BaCa3Se4 (space group P63/mmc)
functional: rVV10
remark: doubtful: it includes the strain energy of another functional's geometry
ΔH_f: -2.04 eV per atom

Ti2AlC (space group R-3m)
functional: DFT-LDA
DOS near E_F (about ±0.2 eV): 0.366 states/eV per atom
average v_F: 3.785 10⁵ m/s
ΔE (vs. P63/mmc phase): 45.20 meV/atom

CrFeHf₂Mn₂ (space group C2/m, No. 12)
functional: MACE-MPA-0 (machine-learned potential)
ΔH_f: -0.28 eV per atom

MgInGa4O8 (space group F-43m)
functional: GGA-PBEsol
ΔH_f: -1.91 eV per atom

HgPb₂S₄Zn (space group P4̄2m, No. 111)
functional: r²SCANh
mean atomic volume: 28.4 Å³/atom

AsCsTe₂ (space group R3m, No. 160)
functional: PET-MAD-S 1.6+D3(BJ) (machine-learned potential)
arithmetic mean of the Voigt and Reuss shear moduli: 17.00 GPa
Young's modulus (Voigt–Reuss–Hill average): 43.13 GPa
elastic stiffness constant C11: 47.98 GPa
elastic stiffness constant C12: 21.23 GPa
elastic stiffness constant C13: 20.11 GPa
elastic stiffness constant C33: 62.65 GPa

PbTe (space group P63/mmc), +1.6% uniaxial strain along [11-20], other dimensions held
functional: DFT-LDA
E_strained − E_unstrained: 1.415 meV/atom
stress along the uniaxial loading direction (positive for tension): 0.888 GPa

MgSi₂SrZn₂ (space group C2/m, No. 12)
functional: r2SCAN meta-GGA
DOS near E_F (about ±0.4 eV): 0.161 states/eV per atom

BiTi₂V (space group P4/mmm, No. 123)
functional: DFT-LDA
mean atomic volume: 16.7 Å³/atom

LiO₈ (space group C2, No. 5), -0.8% equibiaxial strain in (001)
functional: GGA-PBEsol
mean atomic volume: 10.1 Å³/atom

FMgS (space group C2/m, No. 12)
functional: GGA-PBEsol
remark: without LO-TO splitting
highest Γ-point phonon frequency: 514 1/cm

B19 PtV
functional: DFT-LDA
ΔH_f: -0.57 eV per atom